Relaxed structures from a DFT study of these cases:
- C on O's site with added H near the interface of amorphous Al2O3 on amorphous InGaZnO4
- C on O's site near the interface of amorphous Al2O3 on amorphous InGaZnO4

They can include metastable forms and reference structures, such as a clean host or a free molecule. Learned potentials proposed many of the starting structures, and made any amorphous part.

A periodic cell (Al52CGa20In20O157Zn20, charge +4), relaxed in r2SCAN:
270
Lattice="11 0 0 0 11 0 0 0 25.6374" pbc="T T T"
Al 0.351 0.809 0.036
O 0.102 2.585 -0.002
Ga 9.199 3.139 0.234
In 2.172 3.507 0.236
O 0.208 10.008 0.235
O 7.454 9.155 0.306
Zn 6.448 10.662 0.716
Zn 3.591 0.601 0.755
In 3.357 7.849 0.774
O 1.334 7.782 0.963
O 8.927 4.881 1.072
In 10.986 6.08 1.095
O 6.04 6.636 1.11
Ga 7.024 4.867 1.241
In 9.326 8.951 1.174
O 6.129 3.158 1.37
O 3.107 2.251 1.667
C 5.008 6.939 1.728
O 3.394 9.809 1.681
O 0.63 0.779 1.936
O 9.377 2.32 1.945
Zn 1.471 9.861 1.854
O 1.065 4.525 2.063
O 5.647 0.226 2.331
Zn 0.242 2.739 2.279
O 9.842 7.248 2.591
Ga 6.04 1.963 2.689
O 8.932 10.321 2.67
O 4.81 6.868 2.989
O 6.917 5.231 3.146
Ga 10.455 0.169 3.257
Zn 8.835 5.696 3.415
Ga 2.968 1.994 3.478
O 1.477 6.713 3.609
O 0.541 9.583 3.552
In 4.458 9.997 3.632
Zn 8.885 2.675 3.753
O 4.742 2.52 3.925
Ga 1.573 4.846 3.872
O 6.283 9.05 3.945
O 7.3 1.722 3.985
O 1.473 2.909 4.03
Ga 0.041 7.811 3.967
Zn 5.351 4.458 4.146
O 2.967 0.327 4.208
In 7.597 10.631 4.378
O 9.644 4.264 4.478
O 3.445 4.927 4.477
Zn 3.239 6.886 4.464
In 6.404 7.112 4.549
O 10.198 1.257 4.701
O 3.341 8.709 4.978
Zn 1.798 9.974 5.044
O 8.23 6.641 5.26
Ga 5.691 2.12 5.632
Zn 0.128 2.951 5.584
O 6.387 3.857 5.712
O 10.825 7.926 5.742
O 6.159 0.357 5.802
O 1.07 4.896 5.758
O 8.906 9.98 5.821
O 5.069 6.64 6.094
In 8.559 4.673 6.246
In 2.859 3.986 6.412
O 4.058 2.208 6.57
O 1.039 10.598 6.704
In 9.99 0.492 6.832
Zn 0.475 6.408 6.797
In 8.916 8.093 6.815
O 9.631 2.721 7.023
In 4.04 8.191 7.043
Zn 2.717 0.806 7.113
O 1.437 2.5 7.073
O 4.111 10.248 7.408
Zn 5.739 5.278 7.499
O 9.68 6.082 7.538
O 1.946 7.583 7.566
O 7.03 8.63 7.771
In 6.404 10.69 7.76
Ga 0.95 9.161 7.886
O 4.041 4.424 8.025
O 7.476 4.468 8.004
O 8.406 0.39 8.277
O 6.033 1.809 8.492
O 10.221 8.834 8.456
In 8.032 2.532 8.598
Ga 4.371 2.629 8.559
In 0.264 3.041 8.755
O 10.921 0.947 9.05
O 3.295 1.109 9.098
Zn 8.692 5.461 9.193
O 4.233 8.229 9.164
O 5.895 6.07 9.332
Ga 3.852 10.111 9.339
O 1.933 9.665 9.4
Zn 2.278 7.483 9.601
O 9.52 3.731 9.715
In 6.358 8.084 9.714
O 5.7 10.362 9.837
Zn 1.56 0.497 9.977
O 1.7 3.852 9.988
Ga 10.028 7.885 10.084
O 8.347 7.053 10.245
In 9.368 0.166 10.264
O 0.496 6.851 10.333
O 4.553 3.346 10.388
Ga 4.714 5.225 10.418
Zn 5.99 1.275 10.525
O 7.885 1.676 10.595
O 3.183 6.302 10.814
Ga 2.886 2.951 11.184
O 9.694 9.345 11.182
O 2.091 1.365 11.573
In 1.186 5.255 11.589
In 9.118 2.935 11.745
O 3.404 9.395 11.725
Zn 7.516 6.362 12.027
Ga 4.208 7.497 11.954
O 5.888 8.462 11.983
O 10.084 0.96 12.129
O 5.411 5.913 12.078
O 5.154 1.218 12.238
O 0.009 3.512 12.321
O 8.136 4.627 12.427
Zn 5 10.323 12.387
O 2.782 4.125 12.582
Ga 0.767 1.328 12.829
Ga 9.749 9.03 12.998
O 8.28 7.828 13.24
Ga 2.234 9.195 13.194
O 0.482 8.345 13.297
Zn 4.313 4.84 13.433
O 3.175 7.451 13.442
O 0.379 5.633 13.519
Ga 5.953 2 13.654
O 7.839 2.185 13.7
O 1.413 10.814 13.741
Ga 6.653 8.486 13.792
O 5.858 3.799 13.977
Al 10.937 4.004 14.082
Al 7.67 4.121 14.053
O 6.236 10.249 14.074
O 0.403 2.212 14.41
Al 0.553 7.029 14.493
O 9.436 10.112 14.457
In 9.325 1.208 14.885
O 9.302 3.875 14.884
O 7.345 5.664 15.001
O 2.974 9.32 15.052
O 5.645 7.683 15.223
O 4.029 5.75 15.28
Al 3.513 7.585 15.255
O 5.307 1.509 15.37
O 10.13 7.347 15.478
Al 1.763 10.524 15.483
O 1.86 6.81 15.607
Al 6.172 -0.001 15.675
O 2.96 3.418 15.743
Al 5.715 5.799 15.811
O 0.606 4.287 15.854
Al 8.59 6.578 15.925
Al 9.721 9.079 15.89
Al 2.343 5.093 15.982
Al 1.267 2.552 16.065
O 7.809 0.406 16.267
O 2.095 1.026 16.263
O 8.103 8.331 16.276
O 0.312 9.791 16.321
Al 4.513 2.819 16.356
O 10.409 2.012 16.664
Al 9.684 3.714 16.697
O 5.633 4.191 16.753
O 5.471 9.838 16.789
Al 6.44 8.295 16.904
O 8.859 5.3 17.145
O 3.816 7.76 17.208
O 7.985 2.963 17.278
O 6.54 6.463 17.376
Al 7.175 4.492 17.594
Al 4.065 9.412 17.748
O 2.592 10.24 17.748
Al 7.818 1.301 17.801
O 2.272 5.332 17.758
O 4.16 1.981 17.878
O 1.469 2.687 18.013
Al 0.846 9.685 18.032
Al 2.507 1.112 18.092
Al 2.614 6.967 18.258
O 10.301 3.756 18.509
O 1.192 7.98 18.459
Al 10.784 1.946 18.585
O 10.11 9.264 18.642
O 6.385 0.687 18.658
O 6.694 8.587 18.687
O 0.736 0.335 18.796
Al 1.175 4.352 18.768
O 9.204 1.031 18.858
Al 7.163 6.886 19.113
O 8.925 6.895 19.25
O 7.392 4.852 19.335
Al 10.591 7.613 19.306
Al 4.947 1.632 19.438
Al 9.358 5.114 19.352
O 0.184 5.775 19.544
O 4.472 9.493 19.535
Al 6.301 10.092 19.695
Al 9.433 10.499 19.694
O 3.474 6.818 19.813
O 3.19 0.984 19.919
O 2.229 4.21 20.251
O 0.451 2.128 20.391
O 5.771 2.983 20.443
O 5.933 6.536 20.373
O 7.918 10.25 20.474
Al 0.971 0.406 20.626
Al 4.769 7.907 20.585
Al 6.072 4.79 20.796
O 1.947 9.885 20.841
O 5.471 0.488 20.887
Al 3.668 10.524 20.946
Al 2.987 5.613 21.025
O 10.9 7.809 21.022
O 9.464 4.862 21.11
O 10.361 10.659 21.153
Al 1.458 3.103 21.407
O 6.029 8.954 21.379
Al 0.044 5.958 21.463
Al 6.449 1.821 21.674
Al 1.508 8.338 21.715
O 4.388 4.852 21.895
O 1.79 6.535 21.906
O 3.597 8.422 21.902
Al 7.421 9.704 22.041
O 8.127 2.318 22.148
O 0.63 4.271 22.348
Al 8.615 4.022 22.362
O 7.019 4.855 22.359
O 1.088 0.731 22.469
O 2.752 2.615 22.561
O 3.801 0.02 22.817
Al 10.796 10.6 22.838
O 7.064 0.234 22.998
Al 4.168 3.498 23.044
O 10.316 6.271 23.13
O 5.514 2.281 23.172
O 8.267 8.796 23.248
O 0.581 9.055 23.255
Al 2.492 1.051 23.357
Al 4.214 8.404 23.522
Al 5.352 0.265 23.681
Al 8.396 1.34 23.656
Al 10.93 4.754 23.829
Al 6.533 5.724 23.837
Al 9.271 7.425 23.82
O 5.416 7.115 23.889
O 9.395 3.883 23.98
O 9.9 0.504 24.076
O 5.466 9.525 24.213
O 7.799 6.751 24.494
Al 6.824 8.302 24.49
O 2.764 8.443 24.55
O 4.01 3.52 24.817
Al 0.896 8.57 24.955
O 2.083 0.919 25.053
O 7.738 2.08 25.111
O 6.452 4.506 25.058
O 1.025 5.138 25.122
Al 5.87 2.781 25.208
O 5.277 0.958 25.342
O 10.204 7.722 25.306

A periodic cell (Al52CGa20In20O157Zn20, charge +4), relaxed in r2SCAN:
270
Lattice="11 0 0 0 11 0 0 0 25.6374" pbc="T T T"
O 0.182 10.005 0.226
Ga 8.704 3.305 0.323
In 2.379 3.677 0.318
O 7.638 9.456 0.286
O 5.833 6.45 0.711
Zn 6.895 0.145 0.797
Zn 3.677 0.587 0.779
O 1.396 7.817 1.001
In 3.478 7.888 1.003
In 0.105 6.165 1.115
O 8.637 4.997 1.198
In 9.445 9.021 1.162
O 5.978 3.198 1.345
Ga 6.759 4.931 1.305
O 3.167 2.279 1.68
O 9.486 2.467 1.742
O 3.328 9.883 1.662
O 0.589 0.875 1.825
Zn 1.451 9.929 1.827
O 1.151 4.561 2.04
O 5.589 0.271 2.231
Zn 0.319 2.806 2.199
O 9.804 7.335 2.508
O 8.881 10.458 2.593
Ga 5.85 2.005 2.707
O 4.448 7.662 2.942
O 6.597 5.481 3.097
Ga 10.426 0.255 3.185
Zn 8.654 5.824 3.318
Ga 2.928 2.013 3.499
O 0.471 9.662 3.503
In 4.386 9.862 3.539
Zn 8.91 2.768 3.604
O 1.296 6.716 3.57
O 7.318 1.824 3.743
Ga 1.495 4.884 3.923
Ga 10.938 7.891 3.95
O 4.669 2.611 3.996
O 1.422 2.941 4.015
O 2.958 0.333 4.157
Zn 5.186 4.61 4.186
Zn 3.121 7.049 4.249
In 6.171 7.295 4.341
O 6.221 9.337 4.333
O 9.51 4.396 4.369
In 7.627 10.836 4.41
O 3.327 5.06 4.517
O 10.134 1.372 4.589
Zn 1.71 10.089 5.036
O 8.053 6.785 5.1
O 3.139 8.78 5.086
Zn 0.082 2.952 5.603
O 6.341 4.013 5.636
Ga 5.65 2.302 5.707
O 10.75 7.99 5.718
O 0.955 4.901 5.785
O 8.945 10.072 5.797
O 6.521 0.763 5.985
In 8.416 4.819 6.122
O 5.081 6.718 6.079
In 2.793 4.104 6.486
O 4.028 2.316 6.614
In 8.816 8.166 6.734
O 0.993 10.673 6.729
Zn 0.385 6.47 6.772
In 9.948 0.529 6.901
O 9.631 2.701 7.027
In 3.981 8.245 6.975
Zn 2.7 0.869 7.115
O 1.424 2.549 7.086
O 9.546 6.164 7.439
O 4.178 10.338 7.354
Zn 5.707 5.409 7.483
O 1.869 7.594 7.573
O 7.028 8.715 7.8
In 6.398 10.759 7.787
O 7.429 4.485 7.93
Ga 0.908 9.19 7.871
O 4.028 4.507 8.069
O 8.395 0.413 8.367
O 10.183 8.862 8.435
O 6 1.874 8.588
In 8.011 2.57 8.585
Ga 4.339 2.69 8.598
In 0.227 3.071 8.765
O 10.895 0.996 9.137
O 3.266 1.145 9.085
Zn 8.613 5.516 9.116
O 4.21 8.269 9.091
Ga 3.852 10.16 9.262
O 5.907 6.098 9.353
O 1.944 9.703 9.36
Zn 2.268 7.524 9.585
O 9.476 3.802 9.685
In 6.324 8.128 9.704
O 5.656 10.394 9.877
Zn 1.557 0.512 9.979
O 1.677 3.874 9.99
Ga 10.003 7.916 10.059
O 8.328 7.079 10.235
In 9.342 0.199 10.341
O 0.476 6.888 10.334
O 4.503 3.376 10.422
Ga 4.684 5.25 10.398
Zn 5.975 1.337 10.559
O 7.882 1.729 10.628
O 3.166 6.336 10.802
Ga 2.833 2.974 11.21
O 9.719 9.358 11.207
O 2.085 1.359 11.59
In 1.166 5.297 11.589
In 9.122 2.994 11.725
O 3.382 9.341 11.773
Zn 7.494 6.352 11.99
Ga 4.192 7.483 11.979
O 5.88 8.446 11.977
O 5.389 5.901 12.078
O 10.046 0.974 12.254
O 5.134 1.212 12.263
O 10.996 3.546 12.294
Zn 4.996 10.309 12.338
O 8.107 4.632 12.454
O 2.747 4.149 12.602
Ga 0.785 1.257 12.858
Ga 9.754 8.974 13.01
O 8.273 7.795 13.24
Ga 2.235 9.131 13.235
O 0.486 8.294 13.34
Zn 4.302 4.832 13.43
O 3.174 7.382 13.482
O 0.42 5.604 13.56
Ga 5.923 1.994 13.681
O 7.799 2.175 13.729
Ga 6.646 8.455 13.784
O 1.419 10.756 13.776
O 5.84 3.797 14.017
Al 10.979 3.97 14.073
Al 7.677 4.082 14.071
O 6.224 10.211 14.073
O 0.51 2.225 14.389
Al 0.573 6.986 14.545
O 9.462 10.061 14.475
In 9.314 1.169 14.828
O 9.339 3.814 14.87
O 7.382 5.594 15.059
O 2.978 9.254 15.1
O 5.663 7.625 15.23
O 4.035 5.698 15.321
Al 3.521 7.519 15.29
O 5.302 1.465 15.392
O 10.141 7.291 15.514
Al 1.768 10.46 15.511
O 1.868 6.758 15.676
Al 6.171 10.952 15.672
O 2.973 3.365 15.777
Al 5.731 5.73 15.817
O 0.614 4.236 15.903
Al 9.737 9.027 15.9
Al 2.357 5.038 16.029
Al 8.607 6.528 15.98
Al 1.299 2.491 16.063
O 7.811 0.355 16.253
O 2.122 0.958 16.285
O 8.125 8.289 16.298
Al 4.527 2.772 16.383
O 0.336 9.707 16.36
O 10.449 1.929 16.627
Al 9.75 3.649 16.674
O 5.647 4.135 16.783
O 5.482 9.784 16.8
Al 6.459 8.241 16.9
O 8.916 5.234 17.187
O 8.023 2.905 17.263
O 3.841 7.681 17.258
O 6.582 6.409 17.375
Al 7.205 4.426 17.586
Al 7.842 1.243 17.784
O 2.326 5.247 17.814
Al 4.087 9.336 17.763
O 2.622 10.177 17.799
O 4.186 1.929 17.908
O 1.502 2.6 18.044
Al 2.54 1.049 18.099
Al 0.875 9.586 18.067
Al 2.648 6.886 18.323
O 10.354 3.665 18.485
Al 10.819 1.866 18.58
O 1.242 7.912 18.566
O 6.41 0.632 18.67
O 6.72 8.529 18.683
O 10.152 9.157 18.698
O 0.736 0.228 18.831
O 9.236 0.967 18.831
Al 1.19 4.277 18.799
Al 7.184 6.827 19.113
O 7.402 4.793 19.321
Al 9.396 5.041 19.271
O 8.938 6.823 19.28
Al 10.614 7.507 19.384
Al 4.998 1.581 19.452
O 0.211 5.71 19.528
O 4.507 9.401 19.567
Al 6.338 10.02 19.683
Al 9.495 10.449 19.674
O 3.208 0.917 19.93
O 3.477 6.747 19.898
O 2.175 4.134 20.347
O 0.469 2.01 20.415
O 5.837 2.917 20.447
O 5.965 6.477 20.383
O 7.957 10.241 20.417
Al 0.984 0.292 20.652
Al 4.813 7.823 20.672
Al 6.145 4.728 20.777
O 5.491 0.428 20.919
O 1.984 9.756 20.878
Al 3.685 10.455 20.856
O 9.555 4.643 20.981
Al 2.979 5.535 21.087
O 10.831 7.632 21.144
O 10.372 10.562 21.184
O 6.129 8.893 21.39
Al 1.447 2.966 21.465
Al 10.982 5.737 21.57
Al 6.569 1.773 21.662
Al 1.466 8.189 21.754
O 4.428 4.763 21.867
O 1.719 6.37 21.993
O 3.633 8.248 21.992
Al 7.54 9.7 21.988
O 8.172 2.401 22.198
O 7.102 4.882 22.344
Al 8.774 4.154 22.436
O 1.143 0.599 22.486
O 0.545 4.008 22.511
O 2.813 2.471 22.575
Al 10.788 10.512 22.878
O 3.86 10.793 22.887
O 7.201 0.227 22.979
Al 4.218 3.407 22.986
O 5.545 2.18 23.126
O 9.851 5.793 23.118
O 8.523 8.896 23.211
O 0.584 8.956 23.264
Al 2.537 0.92 23.396
Al 3.95 8.993 23.505
Al 5.501 0.261 23.648
Al 8.558 1.526 23.726
Al 9.311 7.301 23.751
Al 6.616 5.594 23.869
O 10.018 0.566 24.114
O 9.353 3.437 24.144
O 5.589 9.384 24.104
Al 0.081 4.022 24.172
O 4.988 6.389 24.286
O 7.602 6.962 24.332
Al 7.158 8.67 24.478
O 2.755 8.688 24.686
O 4.14 3.549 24.768
O 6.777 4.269 24.978
Al 0.965 8.582 24.992
O 2.177 0.653 25.054
O 1.03 5.186 25.106
Al 5.809 2.713 25.189
O 10.24 7.643 25.236
O 5.251 0.92 25.273
O 7.634 1.812 25.274
O 0.578 2.651 25.291
C 4.896 6.679 25.531
Al 0.436 0.845 25.569

A periodic cell (Al52CGa20In20O157Zn20, charge +3, net moment 1 μB), relaxed in r2SCAN:
270
Lattice="11 0 0 0 11 0 0 0 25.6374" pbc="T T T"
O 0.147 9.992 0.245
O 7.413 9.208 0.348
Ga 6.981 5.47 0.35
In 2.608 3.9 0.582
Zn 3.534 0.687 0.701
Zn 6.462 10.69 0.922
In 3.746 8.106 0.982
Ga 8.136 2.937 1.074
O 1.605 7.966 1.072
In 9.338 9.009 1.058
In 0.37 6.307 1.246
O 6.217 2.939 1.26
O 8.412 4.763 1.348
O 4.254 5.277 1.556
C 5.483 5.496 1.695
O 0.599 0.882 1.826
O 3.206 2.255 1.815
O 3.295 10.079 1.788
Zn 0.231 2.854 1.884
Zn 1.395 9.877 1.877
O 9.424 2.227 2.117
O 1.102 4.536 2.161
O 9.74 7.338 2.406
O 5.693 0.186 2.596
O 8.742 10.424 2.56
Ga 5.72 2.024 2.726
O 6.005 5.53 2.892
Ga 10.249 0.373 3.043
Zn 8.59 5.744 3.099
O 4.42 7.817 3.081
O 0.301 9.7 3.487
Ga 2.814 2.014 3.607
O 1.074 6.697 3.563
In 4.209 9.957 3.743
O 7.189 1.994 3.847
Ga 10.724 7.943 3.918
O 4.58 2.661 4.032
Zn 8.91 2.734 3.988
Ga 1.278 4.866 4.069
Zn 2.914 7.114 4.13
O 1.362 2.96 4.162
Zn 4.875 4.679 4.27
In 7.423 10.881 4.332
O 9.485 4.488 4.354
O 2.846 0.431 4.502
In 6.04 7.439 4.472
O 10.105 1.267 4.664
O 3.097 5.185 4.678
O 7.936 6.747 4.767
O 5.963 9.463 4.767
Zn 1.443 10.088 5.048
O 2.893 8.774 5.114
O 6.264 4.2 5.535
Ga 5.722 2.427 5.662
Zn 0.149 2.821 5.717
O 10.626 8.014 5.696
O 8.748 10.042 5.712
O 0.817 4.89 5.96
In 8.314 4.971 6.024
O 6.668 0.956 6.088
O 5.016 6.739 6.159
O 4.12 2.44 6.65
In 2.733 4.179 6.619
In 9.813 0.467 6.786
Zn 0.279 6.536 6.796
In 8.763 8.254 6.781
O 0.856 10.696 6.777
Zn 2.802 0.896 6.967
In 3.856 8.267 6.952
O 9.688 2.613 7.063
O 1.506 2.517 7.161
O 4.168 10.357 7.301
O 9.367 6.268 7.39
Zn 5.684 5.414 7.483
O 1.774 7.635 7.599
O 7.406 4.418 7.83
O 6.986 8.729 7.805
In 6.394 10.776 7.757
Ga 0.861 9.255 7.939
O 4.025 4.557 8.177
O 8.419 0.366 8.39
O 10.137 8.877 8.464
In 8.039 2.534 8.555
Ga 4.365 2.687 8.619
O 6.027 1.871 8.667
In 0.224 3.046 8.795
O 3.298 1.131 9.053
Zn 8.475 5.517 9.079
O 4.187 8.291 9.056
Ga 3.863 10.197 9.221
O 10.907 1.043 9.336
O 5.959 6.093 9.345
O 1.952 9.722 9.384
O 9.446 3.844 9.634
Zn 2.255 7.585 9.604
In 6.294 8.148 9.701
O 5.662 10.386 9.858
Zn 1.616 0.549 9.986
O 1.705 3.888 9.964
Ga 9.971 7.907 10.071
O 8.305 7.082 10.229
Ga 4.659 5.25 10.329
O 0.464 6.905 10.312
In 9.355 0.188 10.407
O 4.508 3.373 10.447
Zn 6.011 1.333 10.592
O 7.934 1.717 10.646
O 3.169 6.361 10.774
Ga 2.831 2.997 11.227
O 9.734 9.349 11.235
O 2.159 1.353 11.614
In 1.187 5.333 11.552
In 9.179 3.026 11.679
O 3.406 9.324 11.79
O 5.389 5.896 12.028
Zn 7.464 6.329 11.966
Ga 4.211 7.475 11.974
O 5.906 8.442 11.96
O 0.048 3.573 12.209
O 5.134 1.201 12.271
Zn 5.007 10.302 12.349
O 10.075 1.008 12.422
O 8.102 4.611 12.398
O 2.75 4.192 12.598
Ga 0.881 1.21 12.898
Ga 9.802 8.912 13.025
O 8.303 7.746 13.232
O 0.555 8.274 13.299
Ga 2.285 9.122 13.267
Zn 4.317 4.851 13.411
O 0.441 5.615 13.527
O 3.219 7.353 13.489
Ga 5.893 2.005 13.694
O 7.753 2.159 13.695
Ga 6.688 8.451 13.758
O 1.49 10.737 13.836
O 5.845 3.813 14.006
Al 0.104 3.949 14
Al 7.717 4.029 14.014
O 6.263 10.202 14.052
O 0.801 2.313 14.329
O 9.513 10.042 14.434
Al 0.638 6.981 14.527
In 9.353 1.177 14.691
O 9.444 3.685 14.732
O 7.433 5.551 14.981
O 3.049 9.234 15.103
O 5.706 7.6 15.187
O 4.085 5.682 15.331
Al 3.581 7.498 15.296
O 5.359 1.449 15.426
O 10.194 7.342 15.452
Al 1.869 10.456 15.583
O 1.918 6.748 15.67
Al 6.254 10.94 15.657
O 3.07 3.372 15.842
Al 5.79 5.67 15.766
O 0.683 4.24 15.865
Al 8.662 6.546 15.855
Al 9.775 9.063 15.89
Al 2.406 5.032 16.049
Al 1.411 2.488 16.056
O 7.93 0.298 16.17
O 8.155 8.292 16.228
O 2.257 0.973 16.315
Al 4.593 2.737 16.446
O 0.378 9.728 16.351
O 10.589 1.912 16.562
Al 9.917 3.648 16.571
O 5.759 4.085 16.773
Al 6.487 8.228 16.831
O 5.525 9.779 16.768
O 9.028 5.212 16.963
O 8.173 2.852 17.085
O 3.894 7.673 17.236
O 6.682 6.385 17.284
Al 7.406 4.388 17.398
Al 8.047 1.214 17.673
Al 4.127 9.332 17.747
O 2.36 5.251 17.818
O 2.641 10.145 17.756
O 4.288 1.877 18.008
O 1.612 2.625 18.079
Al 0.882 9.597 18.062
Al 2.582 1.034 18.169
Al 2.678 6.891 18.31
O 10.445 3.687 18.42
O 1.248 7.905 18.525
O 6.639 0.607 18.576
Al 10.912 1.904 18.596
O 6.772 8.512 18.624
O 10.161 9.175 18.673
O 0.778 0.245 18.809
O 9.333 0.981 18.838
Al 1.355 4.288 18.923
Al 7.294 6.834 18.961
O 7.667 4.644 19.135
O 9.027 6.747 19.126
Al 9.543 4.983 19.295
Al 10.64 7.504 19.335
Al 5.385 1.631 19.354
O 4.536 9.4 19.523
O 0.287 5.7 19.604
Al 6.409 9.986 19.686
Al 9.534 10.453 19.712
O 3.532 6.727 19.826
O 2.938 0.83 20.019
O 6.076 6.316 20.165
O 0.552 2.136 20.404
O 6.023 2.912 20.474
O 2.338 4.316 20.514
Al 6.577 4.625 20.522
Al 4.923 7.699 20.525
O 8.023 10.136 20.503
Al 1.177 0.372 20.612
O 5.496 0.46 20.725
Al 3.762 10.505 20.861
O 9.605 4.612 21.014
O 2.112 9.617 20.996
O 10.674 7.687 21.091
O 10.505 10.594 21.142
O 6.101 8.845 21.265
Al 3.074 5.862 21.352
Al 1.511 3.089 21.511
Al 10.969 5.792 21.618
Al 6.621 1.663 21.82
Al 1.178 8.311 21.788
O 4.029 7.433 22.045
O 1.608 6.572 22.057
Al 7.468 9.543 22.072
O 7.158 4.965 22.174
O 8.175 2.43 22.31
O 1.184 0.663 22.433
O 4.395 4.854 22.445
Al 8.816 4.283 22.531
O 2.806 2.44 22.578
O 0.669 4.131 22.622
O 3.92 10.839 22.715
O 7.011 0.103 22.845
Al 10.83 10.669 22.851
O 9.789 5.886 23.078
O 5.529 2.135 23.198
Al 4.149 3.275 23.166
Al 2.604 0.833 23.32
Al 5.888 5.397 23.313
O 8.181 8.506 23.324
O 0.51 9.091 23.309
Al 4.271 8.079 23.618
Al 5.428 0.023 23.683
Al 8.839 1.914 23.876
Al 9.252 7.196 24.014
O 10.107 0.678 24.141
O 9.492 3.566 24.101
O 5.499 9.299 24.114
O 5.563 6.898 24.16
Al 0.207 4.011 24.304
O 2.814 8.358 24.532
O 6.421 4.317 24.63
Al 6.846 8.2 24.611
O 4.066 3.221 24.923
O 2.155 0.518 24.965
Al 1.042 8.592 24.981
Al 5.861 2.573 25.103
O 7.902 6.798 25.125
O 7.687 1.905 25.211
O 1.173 5.195 25.241
O 5.278 0.746 25.34
O 10.444 7.61 25.27
O 0.642 2.653 25.464
Al 0.476 0.817 25.563
